r2SCAN+rVV10 gives the reaction O-H* + InMe3 → O-InMe2* + CH4 (first ligand exchange) on Ge(100)-(2×1), with one OH and one H on each dimer, and every OH on the same side of the row (1.28 nm² cell) (remark: not checked against measurements) an adsorption energy before reaction (negative if bound) of -1.08 eV, a reaction energy (from the separated reactants to the separated products) of -1.75 eV, a reaction energy (from the separated reactants to the adsorbed products, before desorption) of -1.94 eV and a desorption energy of the gaseous product of 0.19 eV. HSE06-D3(BJ)//r2SCAN+rVV10 with a CCSD(T) cluster correction gives the reaction O-Sn(tBu)(NMe2)2* + NH3 → O-Sn(tBu)(NH2)(NMe2)* + HNMe2 (co-reactant's ligand exchange; following O-H* + Sn(tBu)(NMe2)3 → O-Sn(tBu)(NMe2)2* + HNMe2; the grafted Sn is bonded to one O of the surface) on α-cristobalite SiO2(101) with a single-silanol surface concentration of 4.9 × 10¹⁴ cm⁻² (periodic cell with a 1.63 nm² cross section) (remark: not checked against measurements) an adsorption energy before reaction (negative if bound) of -0.66 eV, a reaction energy (from the separated reactants to the separated products) of 0.01 eV, a reaction energy (from the separated reactants to the adsorbed products, before desorption) of -0.39 eV and a desorption energy of the gaseous product of 0.41 eV.